{"formula": "orthorhombic Li9Bi2Sb", "sg": "Immm", "xc": "r2SCAN", "average nearest-neighbor distance around Sb (CN = 8) [Å]": 2.846}